DFT results

Tricarbonyl(trimethylenemethane)ruthenium adsorbed on a full inhibitor layer of (dimethylamino)trimethylsilane (bound by SiMe3(NMe2) + H* → SiC3H9* + C2H7N; 2.5 per nm²), less one molecule per cell, on α-cristobalite SiO2(101) with 4.9 single silanols per nm² (1.63 nm² cell) was studied in HSE06-D3(BJ)//r2SCAN+rVV10 (remark: not checked against measurements), where its molecular adsorption energy (negative if bound) equals -0.77 eV.

Within ωB97M-V//r2SCAN+rVV10, the reaction O-[C3H9Si]* + Hf(OiPr)4 → O-Hf(OiPr)3* + [C3H9Si]OiPr (Hf(OiPr)4 = tetraisopropoxohafnium) at a full inhibitor layer of (dimethylamino)trimethylsilane (bound by SiMe3(NMe2) + H* → SiC3H9* + C2H7N; 2.5 per nm²) on amorphous HfO2 with 6.7 OH/nm² (A = 1.19 nm² per cell) (remark: not checked against measurements; one patch of a glass that a learned potential made) is found to have a ΔE‡ relative to the separated reactants of -0.16 eV, an energy of the adsorbed products relative to the separated reactants of -1.10 eV and an overall reaction energy, separated reactants to separated products of -0.57 eV.

Within transition-state theory on rev-vdW-DF2//r2SCAN+rVV10, the reaction Hf(NMe2)4 → C8H23HfN4* + H* (by C-H scission; Hf(NMe2)4 = tetrakis(dimethylamido)hafnium) at a full inhibitor layer of (dimethylamino)dimethyl(3,3,3-trifluoropropyl)silane (bound by SiMe2(C2H4CF3)(NMe2) → SiC6H13NF3* + CH3*; 1.3 per nm²), less one molecule per cell, on clean (110) facet of W (1.48 nm² periodic slab, gas held at 10 Pa) (remark: not checked against measurements; with estimated vibrations) is found to have a common logarithm of the net per-site reaction rate in s⁻¹ at 150 °C, competition from other reactions ignored of 4.1, a common logarithm of the net per-site reaction rate in s⁻¹ at 250 °C, competition from other reactions ignored of 4.1 and a common logarithm of the net per-site reaction rate in s⁻¹ at 350 °C, competition from other reactions ignored of 4.0.

Within transition-state theory on r2SCAN+rVV10, the reaction [C4H7O2]* + Ru(tmm)(CO)3 → [C4H7O2]Ru(tmm)(CO)2* + CO (Ru(tmm)(CO)3 = tricarbonyl(trimethylenemethane)ruthenium) at a full inhibitor layer of butanoic acid (bound by nPrCOOH → C4H7O2* + ½ H2; 6.3 per nm²) on bare Ru(0001) (1.57 nm² cell, gas at 10 Pa) (remark: not checked against measurements; from a constrained structure, not a true saddle; with estimated vibrations) is found to have an Arrhenius Ea of the reaction from the adsorbed state at 250 °C of 5.60 eV, a log10 of the pre-exponential factor for the reaction from the adsorbed state in s⁻¹ at 250 °C of 12.5, a common logarithm of the forward reaction rate coefficient (per second, from the adsorbed state) at 250 °C of -41.5 and a log10 of the reaction probability per surface collision at 250 °C of -56.7.

The reaction Mo(CO)6 → Mo(CO)5* + CO* at a full inhibitor layer of iodoethane (bound by EtI → C2H5* + I*; 1.7 per nm²) on clean TiN(100) (A = 1.78 nm² per cell) was studied in optB88-vdW//r2SCAN+rVV10 (remark: not checked against measurements; the inhibitors move aside, over an unknown barrier), where its ΔE‡ relative to the separated reactants equals -0.36 eV and its inhibitor-induced shift in transition-state energy (inhibited minus uninhibited surface, each at its best site) equals 0.46 eV.

Within rev-vdW-DF2//r2SCAN+rVV10, the reaction Co(CO)3(NO) → Co(CO)2(NO)* + CO* at a full inhibitor layer of aniline (bound by aniline → C6H6N* + ½ H2; 5.4 per nm²), less one molecule per cell, on bare Cu(111) (1.48 nm² cell) (remark: not checked against measurements; the top may be a constrained point on the way into the layer) is found to have a ΔE‡ relative to the separated reactants of 1.55 eV, an activation barrier from the adsorbed state of 1.80 eV and an inhibitor-induced shift in transition-state energy (inhibited minus uninhibited surface, each at its best site) of 1.97 eV.